Simulation summary

Calculations on W2TiSiC4 (space group P3m1) with BEEF-vdW yield a volume per atom of 12.4 Å3/atom. Calculations on CaAu$_{2}$Ga$_{3}$ (space group P6/mmm, #191) with r2SCAN meta-GGA yield a formation energy from the elements of -0.44 eV/atom. Calculations on ZrTiCo2Cu2In2 (space group P-4m2) (-1.6% biaxial strain in the (110) plane) with HSE06 hybrid DFT yield a calculated bandgap of 0.00 eV. With r2SCAN meta-GGA, we obtain for BeHgZnTe$_{3}$ (space group Imm2, #44) (remark: without LO-TO splitting) an ω$_{max}$(Γ) of 439 1/cm. Calculations on Ta3W6NbMo2 (space group Immm) with r2SCAN meta-GGA yield a crystallographic density D$_{x}$ of 16.28 g/cm^3, a mean nearest-neighbour (NN) spacing of 2.753 Å, a lattice parameter along the a axis of 4.511 Å, a lattice parameter b of 9.081 Å, a cell length c of 9.613 Å and a mean Mo–neighbor distance (8 nearest neighbors) of 2.755 Å. With DFT (PBEsol), we obtain for LiCaIrH$_{6}$ (space group F$\bar{4}$3m, #216) (remark: without LO-TO splitting) an ω$_{max}$(Γ) of 2059 1/cm. With BEEF-vdW, we obtain for Y$_{2}$ZrTaAs$_{2}$ (space group Immm, #71) a volume per atom of 21.4 Å3/atom. With DFT (PBEsol), we obtain for Mg$_{2}$Sc$_{2}$MoWO$_{8}$ (space group C2/m, #12) (remark: not the ground state; without LO-TO splitting) an ω$_{max}$(Γ) of 662 1/cm.